DFT results

The reaction Si-CH3 + HF → Si-F + CH4 of one molecule with one Si-CH3 bond in amorphous SiCN:H dielectric whose H atomic fraction is 39% (represented by Si₃₆N₂₂C₂₈H₅₄) (transition-state geometry for breaking one typical 1.87 Å bond joining the target Si (neighbors: 2 N, 2 C) to the leaving C (neighbors: 3 H, 1 Si, angles to this bond 107°, 111° and 115°)) was studied in r²SCAN+rVV10 (remark: the glass is a bond-switching model), where its partial-Hessian imaginary frequency (remaining host atoms fixed) equals 692 cm-1, its r(Si_attacked–C_leaving) equals 2.18 Å, its distance between the attacked Si and the F of the molecule equals 2.17 Å, its d(F_molecule–H_transferred) equals 1.22 Å and its interatomic distance between the departing C and the migrating H equals 1.30 Å.

Within r²SCAN+rVV10, the reaction Ta-N + H2O → Ta-OH + H-N of one molecule with one Ta-N bond in amorphous phase of Ta₃N₅ (TS, one site selected for low ETS: d(Ta–N) = 2.06 Å, CN(attacked Ta) = 6 N, CN(leaving N) = 3 Ta, angles to the bond 103° and 119°) (remark: a learned potential made the glass; other bonds change too; the attacked bond doesn't fully break) is found to have a partial-Hessian imaginary frequency (remaining host atoms fixed) of 594 cm-1, a r(Ta_attacked–N_leaving) of 2.28 Å, a distance between the attacked Ta and the O of the molecule of 2.45 Å, a d(O_molecule–H_transferred) of 1.15 Å and an interatomic distance between the departing N and the migrating H of 1.36 Å.

The reaction Si-H + HCl → Si-Cl + H2 of one molecule with one Si-H bond in hydrogenated amorphous silicon carbide (a-SiC:H, 42 at.% H, Si₄₀C₄₄H₆₀ cell) (at one 1.51 Å bond picked as typical, with the attacked Si bonded to 1 H and 3 C, and the leaving H to 1 Si, at the transition state) was studied in r²SCAN+rVV10 (remark: the glass is a bond-switching model), where its partial-Hessian imaginary frequency (remaining host atoms fixed) equals 47 cm-1, its r(Si_attacked–H_leaving) equals 2.30 Å, its distance between the attacked Si and the Cl of the molecule equals 3.23 Å, its d(Cl_molecule–H_transferred) equals 2.02 Å and its H–H distance between the leaving and transferred atoms equals 0.77 Å.

Within r²SCAN+rVV10, the reaction Si-CH3 + NH3 → Si-NH2 + CH4 of one molecule with one Si-CH3 bond in organosilicate glass (SiCOH) with one methyl group to three Si (modelled as Si30C10O55H30) (at one 1.84 Å bond picked for a low transition state, with the attacked Si bonded to 3 O and 1 C, and the leaving C to 3 H and 1 Si at angles of 107°, 113° and 114° to the bond, at the transition state) (remark: the glass is a bond-switching model) is found to have a partial-Hessian imaginary frequency (remaining host atoms fixed) of 1258 cm-1, a r(Si_attacked–C_leaving) of 2.29 Å, a distance between the attacked Si and the N of the molecule of 1.82 Å, a d(N_molecule–H_transferred) of 1.21 Å and an interatomic distance between the departing C and the migrating H of 1.48 Å.